Fe₂Co₇Ni (C2/m) was studied in r²SCAN, where its distance between the nearest cobalt and nickel atoms equals 2.43 Å, its shortest Co–Co bond length equals 2.44 Å and its distance between the nearest iron and cobalt atoms equals 2.49 Å.

MnIr₅Al₆ (Cmmm) was studied in r²SCAN, where its distance between the nearest manganese and aluminum atoms equals 2.53 Å and its distance between the nearest iridium and aluminum atoms equals 2.55 Å.

Within r²SCAN, Hf₂Zr₃Sb₃ (P6₃/mcm) is found to have a shortest Hf–Hf bond length of 2.87 Å and a distance between the nearest zirconium and antimony atoms of 2.89 Å.

Within r2SCAN+rVV10, C₈H₁₂FN₇O₃ (P1̄) is found to have a distance between the nearest hydrogen and oxygen atoms of 0.98 Å, a distance between the nearest hydrogen and nitrogen atoms of 1.01 Å, a distance between the nearest carbon and hydrogen atoms of 1.08 Å, a distance between the nearest carbon and oxygen atoms of 1.25 Å, a distance between the nearest carbon and nitrogen atoms of 1.32 Å and a distance between the nearest carbon and fluorine atoms of 1.35 Å.